First-principles data

| Compound | Space group | Case | Theory | Result |
|---|---|---|---|---|
| CdZn2S3 | R3m, #160 | - | PET-OMAD-S (machine-learned potential) | formation energy from the elements -0.7 eV/atom |
| ScNiAl4 | P2_1/m, #11 | gallium dopant on an aluminum site (4-fold site), on 1 of 16 sublattice sites | DFT-HSE06 | substitution energy E_sub 0.1 eV |
| FePO4 | C2 | Ge substituting for P, 1 in 4 | DD-RSH-CAM | computed largest gap near EF 4.346 eV; computed occupied-unoccupied gap 2.774 eV; M_tot per cell 1 μ_B; highest spin magnetic moment among all atomic sites 4.250 μ_B |
| Sr2NiPt3Ge4 | P-4m2, #115 | - | DFT-HSE06 | computed band gap 0.0 eV |